Calculated properties

[PBEsol on rescaled r2SCAN geometries] tantalum arsenide TaAs in I4_1md, freestanding 1.86-nm-diameter nanowire oriented along the [100] direction, wire stoichiometry Ta27As27, 54 atoms in the 1D unit cell (remark: this method missed its lab check on elements' work functions; partly reconstructed from the ideal cut): work function Φ = 4.24 eV
[r2SCAN on HSE06 geometries] 3C-SiC in F-43m, Fe on Si's site, 3C polytype, charge +1, spin 1/2, about D2d symmetry (remark: the ground state is unsure; may be spin-contaminated): total net spin on carbon atoms = -0.28 electrons, total net spin on iron atoms = 1.21 electrons, total net spin on silicon atoms = 0.08 electrons
[PBEsol] B at the coincidence interface of Mo(110) with β-Si3N4(0001), one solute atom per 1.05 nm², matched at 15:2 surface cells, rotated by 19.5°, Si3N4 strained by 3.6% and 1.5% (remark: not checked against measurements; an idealized interface, with no sites tried inside the Si3N4): segregation energy from interstitial solution in bulk molybdenum to the energetically most favourable site (negative if bound) = -2.06 eV
[HSE06] rhombohedral AlLaO3 in R-3c, point defect Ru_i, μi = μi(pure element) for every species (remark: a lower state may be missing; a hybrid suits this metal reservoir poorly; not checked against measurements): E_form at the VBM (q = 0) = 6.81 eV
[r2SCAN+rVV10] amorphous Na2Si2O5 network, one H2O molecule, energetically preferred site in one glass model, centered 1.42 Å from the nearest atom of the unperturbed network, closest approach H–O at 1.56 Å, guest at rest (remark: a learned potential made the glass; bonds of the glass change; for the intact gas, which may also react with the glass): net Bader charge on the molecule = -0.08 e, maximum intramolecular bond distance = 1.026 Å, maximum displacement d_max of any glass atom = 1.50 Å, strain energy stored in the glass = 0.61 eV
[rev-vdW-DF2 with HSE06 band edges] CuAu-ordered Ga0.5Al0.5As, point defect Pd_Ga, atomically ordered alloy, each species in equilibrium with its pure elemental phase (remark: not checked against measurements): formation energy with the Fermi level at midgap = 1.99 eV, equilibrium charge state for a mid-gap Fermi level = -1 e
[PBEsol on r2SCAN geometries] Nb4N3 in I4/mmm, V on Nb's site, the lowest of the inequivalent sites, rich limits set by the pure elements or spontaneous vacancies, ignoring other compounds (remark: not checked against measurements): V impurity formation energy in the Nb-rich limit, referenced to bulk V = 0.30 eV, V impurity formation energy in the N-rich limit, referenced to bulk V = -1.74 eV
[PBEsol on HSE06 geometries] aluminum nitride AlN, point defect Se_N, charge 0, spin 1/2, about Cs symmetry, nucleus: Al with 4 N at 1.86 to 1.90 Å, 4.96 Å from the atom with the most spin, mean of 2 alike: net unpaired spin inside the atomic Voronoi polyhedron = 0.012 electrons
[RPBE//rev-vdW-DF2] CH3OH* → CH3O* + H* on Mo(321) already carrying 10.8 × 10¹⁴ F adatoms/cm², simulation cell of 1.11 nm² in the surface plane (remark: any barrier to entering the layer is left out): saddle-point energy with respect to the gaseous reactant = 0.92 eV
[r2SCAN] amorphous GaZnO_x (Ga/Zn = 1/1), O atom (bonded to 1 Ga and 3 Zn; 3.75 Å from the defect) at an O vacancy (charge 0; the missing O was bonded to 1 Ga and 3 Zn; nearest metals Zn at 1.4 Å, Zn at 1.8 Å, Zn at 2.1 Å, Ga at 2.2 Å and Ga at 3.5 Å) (remark: not checked against measurements; a learned potential made the glass; with the core hole its sign may differ): initial-state O 1s core-level binding energy shift relative to the O average in the defect-free film = 0.23 eV, defect-induced initial-state shift in the O 1s binding energy of the same atom = -0.12 eV
[r2SCAN] Si vacancy near the interface of SiO2 on the (1-100) face of 4H-SiC, 1.9 Å into the 4H-SiC from interface 1, at a site bonded to 4 C, Fermi level at the VBM of 4H-SiC, against Si (remark: one site in one model; the defect moves or rebonds away from this site; its rebonding leaves an atom further out short of a bond; not checked against measurements): formation energy, charge state +2 = 4.53 eV, formation energy, charge state +1 = 5.21 eV
[PBEsol] amorphous SiO2 with 4.1 OH per nm², band of the antisymmetric Si-O stretch of OH bonded to Si (mixed with the bend of OH bonded to Si; one mode per cell) at the reacting site after the step O-H* + SiMe3Cl → O-SiMe3* + HCl, 1.5 nm² cell (remark: not checked against measurements; one small patch, and a learned potential made the glass; the product may have lower forms): IR intensity per cell with the field normal to the surface = 6.6 km/mol
[G0W0@ωB97X-D3(BJ)//ωB97X-D3(BJ)] gaseous In(CF3)3, name: tris(trifluoromethyl)indium (remark: not checked against measurements): EB of occupied level 8 (numbered from the HOMO, degenerate levels grouped) = 20.2 eV, EB of occupied level 9 (numbered from the HOMO, degenerate levels grouped) = 23.4 eV, EB of occupied level 10 (numbered from the HOMO, degenerate levels grouped) = 26.6 eV, EB of occupied level 11 (numbered from the HOMO, degenerate levels grouped) = 38.2 eV, EB of occupied level 12 (numbered from the HOMO, degenerate levels grouped) = 40.8 eV
[r2SCAN] amorphous InZnO_x (In/Zn = 1/2), O atom (bonded to 1 In and 3 Zn; 3.57 Å from the defect) at an O vacancy (charge +2; the missing O was bonded to 2 In and 2 Zn; nearest metals Zn at 1.9 Å, In at 1.9 Å, Zn at 2.0 Å, In at 2.5 Å and Zn at 3.0 Å) (remark: not checked against measurements; a learned potential made the glass; without the cell's charged background, about 0.2 eV higher per unit of positive charge; with the core hole its sign may differ): initial-state O 1s core-level binding energy shift relative to the O average in the defect-free film = 0.45 eV, defect-induced initial-state shift in the O 1s binding energy of the same atom = -0.01 eV
[r2SCAN+rVV10] hydroxylated monoclinic HfO2(-111), with 2.3 terminal OH and 2.3 bridging OH per nm², surface O atom (bonded to 3 Hf, and to Ti of the adsorbate; 1.1 Å below the adsorbate-free surface's top heavy atom) beside the adsorbed product of the step O-H* + O-Ti(OiPr)3* → (O)2Ti(OiPr)2* + iPrOH (earlier: Ti(OiPr)4 binds at O-H and loses OiPr as iPrOH), coverage 0.76 per nm² (remark: the product may have lower forms): shortest O–Hf bond length = 2.06 Å, max. O-Hf bond distance = 2.36 Å, surface–adsorbate O–Ti bond length = 2.29 Å
[RPBE//r2SCAN+rVV10] H-covered diamond (111) surface, neutral S atom on C's site, 0.88 nm² slab cell (remark: r2SCAN+rVV10 missed its lab check; a carrier lies partly on the slab's underside; its electronic state is in doubt; the dopant has lost some of that site's bonds): segregation energy E(L3) − E(L8) = -2.07 eV
[PW6B95-D3(BJ)//ωB97X-D3(BJ)] gas-phase ligand exchange Ni(tmeda)Cl2 + AlI3 → Ni(tmeda)ClI + AlClI2, tmeda: tetramethylethylenediamine (remark: not checked against measurements): ΔH_rxn at 298 K = -25.8 kJ mol⁻¹
[r2SCAN] Nb in Im-3m, substitutional-interstitial Ti-O pair (Ti on the Nb site), 108-atom host supercell: Ti–O distance in the lowest-energy configuration found = 1.95 Å
[DD-PBE0 on HSE06 geometries] gallium nitride GaN, (As_N–As_N) defect complex, charge +1, spin 1/2, about Cs symmetry, nucleus: N with 4 Ga at 1.92 to 1.96 Å, 3.32 Å from the atom with the most spin, mean of 2 alike: ¹⁴N isotropic hyperfine coupling constant = 10.2 MHz, axial part b of the ¹⁴N hyperfine interaction (A∥ = a_iso + 2b) = 2.98 MHz, e²Qq/h (¹⁴N) = 0.33 MHz, net unpaired spin inside the atomic Voronoi polyhedron = 0.059 electrons
[r2SCAN] I-substituted ZnSe (F-43m, Se-site dopant fraction 6.25%, dopant concentration 1.4×10²¹ cm⁻³), neutral dopants in a periodic supercell, undoped r2SCAN lattice parameters, without SOC (remark: the same calculation in HSE06 missed its lab check): BM shift (undoped host, RBA, same electron density n) = 1.477 eV, optical effective mass of the undoped host in the rigid-band approximation at the same electron concentration = 0.409 m_e, ħω_p (unscreened, undoped host in the RBA, equal electron density) = 2.15 eV
[LDA] Cd-substituted ZnO in the layered hexagonal phase, kept flat, with Cd at 8.33% cation-site occupancy, in-plane lattice fixed to that of wurtzite (0001) at +3% biaxial strain, one Zn44Cd4O48 special quasirandom structure (remark: not checked against measurements): a-axis length = 3.314 Å, unit-cell dimension along the c axis = 4.625 Å
[optB88-vdW//rev-vdW-DF2] reaction Ti(CH3CH(CH3)O)4* → Ti(CH3CH(CH3)O)3(CH3C(CH3)O)* + H* on Si/Ti-terminated C54-TiSi2(131) (axes a < b < c) (remark: the same calculation in rev-vdW-DF2 missed its lab check): activation energy from the adsorbed reactant = 1.32 eV, saddle-point energy with respect to the gaseous reactant = -2.69 eV
[ωB97M-V//ωB97X-D3(BJ)] gaseous Ir(CH3)4F2: GS spin multiplicity = 2
[HSE06] Si, (S_Si–S_Si) defect complex, charge +1, spin 1/2, about D3d symmetry, nucleus: S with 3 Si at 2.29 to 2.30 Å, part of the defect, 2.29 Å from the atom with the most spin, mean of 2 alike (remark: probably depends on the cell's size; sensitive to the k-mesh): ³³S nuclear quadrupole coupling constant = 28.7 MHz, asymmetry parameter η = 0.00, net unpaired spin inside the atomic Voronoi polyhedron = 0.021 electrons, atomic s spin population ρs (PAW sphere) = 0.019 electrons, Np↑ − Np↓ in the atom's PAW sphere = -0.006 electrons, d contribution to the site's PAW-sphere spin magnetisation = 0.002 electrons